ordered MoS0.5Se0.5Te [P3m1, #156] by rVV10 (remark: without LO-TO splitting) => highest-frequency Γ mode without LO–TO splitting 389 1/cm
LaZnSi [I4_1md, #109] by DFT (LDA) (remark: doubtful: it includes the strain energy of another functional's geometry) => formation enthalpy -0.63 eV/atom
ordered In0.75Al0.25P0.625As0.375 [Cm, #8] by PET-OMat-S (machine-learned potential) => Voigt–Reuss–Hill shear modulus 31.91 GPa, Young's modulus E in the Hill approximation 81.14 GPa, Poisson's ratio (Hill) 0.271, hardness (Vickers, empirical estimate) 4.819 GPa, longitudinal sound velocity vl (polycrystalline) 4.760 km s⁻¹, polycrystalline shear wave velocity 2.667 km s⁻¹
Ti2PdPtZn2In2 [P-4m2, #115] by PET-OMat-S (machine-learned potential) => mean atomic volume 16.9 Å3/atom
Cu2CaSnSe3S [Cm] by MS-PBEl (remark: doubtful: it includes the strain energy of another functional's geometry) => formation enthalpy -0.62 eV/atom
LiLaNI [R3m] by RPA@r2SCAN (remark: doubtful: it includes the strain energy of another functional's geometry) => formation enthalpy -1.32 eV/atom
ZnN2F2 [C2/m, #12], at 2 gigapascals by SevenNet-l3i5+D3(BJ) (machine-learned potential) => wavenumber of the lowest-lying optical phonon at the Brillouin zone centre (negative if imaginary) 43.12 1/cm
Ga2AlN3 [I-4m2, #119], (110) plane strained biaxially by -2.25% by DFT-PBEsol => εs 9.5